Computed values

| compound | case | theory | remark | activation energy Ea measured from the adsorbed state [eV] | transition-state energy relative to the separated reactants [eV] | backward activation energy from the adsorbed product complex [eV] |
|---|---|---|---|---|---|---|
| β-Si3N4(0001) surface with 6.0 NH2/nm² and 6.0 NH/nm² | reaction Ga-N-H* + AlMe3 → Ga-N-AlMe2* + CH4 (next cycle's ligand exchange; following N-H* + GaMe3 → N-GaMe2* + CH4 and then N-GaMe2* + NH3 → N-GaMe(NH2)* + CH4 and then N-GaMe(NH2)* + NH3 → N-Ga(NH2)2* + CH4; the grafted Ga is bonded to one N and one NH2 of the surface), 1.50 nm² supercell | RPBE//r²SCAN+rVV10 | r2SCAN+rVV10 missed its lab check on barriers | 1.41 | 0.52 | 1.33 |